{"compound": "Sn-doped Σ3 (111)[1-10] symmetric tilt grain boundary in bcc W", "system": "substituting on the most open W site, one solute atom per 0.70 nm²", "method": "DFT-r2SCAN", "remark": "this method missed its lab check", "energy change on moving the solute from a substitutional site in bulk W to the segregation site [eV]": -1.68}
{"compound": "single germanium vacancy near the boundary between SiO2 and (001) Si0.5Ge0.5 pseudomorphically strained to silicon", "system": "6.2 Å into the Si0.5Ge0.5 from interface 2, at a site bonded to 2 Ge + 2 Si", "method": "DFT-HSE06", "remark": "one site in one model; one charge is only metastable; not converged with the cell's size; this method missed its lab check", "defect transition level (+1/0) above EV of Si0.5Ge0.5 [eV]": -0.31, "trap level (+1/0) below EC of Si0.5Ge0.5 [eV]": 1.05, "Et − Ev (+1/0), a-SiO2 [eV]": 4.38, "thermodynamic transition level (+1/0), energy below the conduction band minimum of amorphous SiO2 [eV]": 3.09}
{"compound": "HfZrO4", "space_group": "Pc", "system": "Al on Hf's site next to interstitial H, polar orthorhombic phase, Hf and Zr in alternate (001) planes, charge +1, spin 1/2, about C1 symmetry, nucleus: Zr with 7 O at 2.04 to 2.29 Å, 2.28 Å from the atom with the most spin", "method": "DD-PBE0 on HSE06 geometries", "remark": "a lower, rearranged state exists", "e²qQ/h (⁹¹Zr) [MHz]": -35.1, "net unpaired spin inside the atomic Voronoi polyhedron [electrons]": -0.009}
{"compound": "Si(100)-(2×1):H,NH2 with one of each on every dimer and all NH2 along the same edge of the row", "system": "C atom (bonded to 3 H and Ga; one of 3 alike) of intact adsorbed GaMe3, coverage 0.85 per nm²", "method": "HSE06 ΔSCF on r2SCAN+rVV10 geometries", "remark": "not checked against measurements", "C 1s core-electron binding energy shift (ΔCEBE) from C attached to 3 H and one Ga in gaseous Me3Ga [eV]": -2.18}